First-principles data

1. Ru(0001)/a-TaN/Ru(0001) sandwich with a roughly 5 Å melt-quenched TaN layer between hcp Ru electrodes, lowest-E of 3 small models, layers in order from the bottom up, parallel close-packed rows: r2SCAN + Landauer transport (remark: this method missed its lab check on sharp joins of pure metals; a learned potential made the glass) RA product 2.57 fΩ m², ⟨R⟩, average electron reflection probability 81.3 %, Landauer–Büttiker conductance per unit area 0.3160 ×10¹⁵ S/m²